{"compound": "MnCo3Ga2", "space_group": "Cmmm, orthorhombic", "method": "LDA (VWN)", "density of states within about 0.4 eV of the Fermi level [states/eV per atom]": 0.703, "spin polarisation near the Fermi level [%]": 36.91, "largest spin moment on one atom [μB]": 2.739}
{"compound": "AgAuO2", "space_group": "P2/m", "system": "1 + 1 superlattice", "method": "MACE-MPA-0+D3(BJ) (machine-learned potential)", "volume [Å³/atom]": 14.5}
{"compound": "MgIrRuCoC", "space_group": "Pmmm, orthorhombic", "system": "superlattice period 1 + 1", "method": "DFT-PBEsol", "bulk modulus [GPa]": 244}
{"compound": "V6PdPt", "space_group": "Pm-3, cubic", "system": "superlattice period 1 + 1", "method": "HSE12", "volume [Å³/atom]": 13.4}
{"compound": "Sc3TiPt2", "space_group": "P4/mmm", "method": "WC", "computed band gap [eV]": 0.00}
{"compound": "TaNbS", "space_group": "P21/m, monoclinic", "system": "superlattice period 2 + 2", "method": "rev-vdW-DF2", "density of states within about 0.4 eV of the Fermi level [states/eV per atom]": 0.561}
{"compound": "ordered NbMo2.5W2.5", "space_group": "P2/c, monoclinic", "system": "superlattice period 2 + 2", "method": "PBEsol+DMFT", "largest lasting moment of a d shell in the paramagnet [μB]": 0.077, "largest instantaneous moment of a d shell [μB]": 1.739, "mass enhancement of the quasiparticles": 1.054}
{"compound": "Pd2S", "space_group": "P63/mmc", "method": "DFT-r2SCAN", "formation energy [eV/atom]": -0.20}
{"compound": "ordered Cd0.5Hg0.5Se", "space_group": "P4/nmm, tetragonal", "system": "superlattice period 4 + 4", "method": "DFT-HSE06", "computed band gap [eV]": 0.00}
{"compound": "Fe3CuSb4Te4", "space_group": "Pm, monoclinic", "method": "DFT-r2SCAN", "remark": "not the ground state", "mean distance from Sb to its nearest neighbour [Å]": 2.556}
{"compound": "Co3Ni3Pt2", "space_group": "Pmmn, orthorhombic", "system": "superlattice period 2 + 2", "method": "MACE-MPA-0 (machine-learned potential)", "formation energy [eV/atom]": -0.08}
{"compound": "WPt2Co", "space_group": "Ama2, orthorhombic", "method": "SevenNet-0 (machine-learned potential)", "formation energy [eV/atom]": -0.27}